[DFT-r2SCAN] Ca4GeSi (space group R-3m): conduction-band density-of-states effective mass = 0.96 m_0, conduction-band effective DOS at 300 K = 2.4e+19 cm⁻³, energy separation between the two lowest conduction bands = 1.32 eV, effective mass of holes = 2.5 m_0, valence band DOS mass = 19 m_0, Nv at 300 K = 2.1e+21 cm⁻³
[DFT-r2SCAN] Au4Ta3 (space group I4/mmm) (remark: elastically unstable): elastic stiffness constant C11 = 195 GPa, elastic stiffness constant C12 = 251 GPa, elastic stiffness constant C13 = 163 GPa, elastic stiffness constant C33 = 309 GPa, elastic stiffness constant C44 = 90.9 GPa, elastic stiffness constant C66 = 116 GPa
[DFT-r2SCAN] Ga3AgLa2 (space group P3m1): reflectance at a wavelength of 450 nm = 57 %, reflectance at a wavelength of 550 nm = 57 %, reflectance at a wavelength of 633 nm = 57 %, reflectance at a wavelength of 650 nm = 57 %
[DFT-HSE06] NdBN2 (space group R-3c) (remark: 4f levels left out): theoretical Eg = 3.20 eV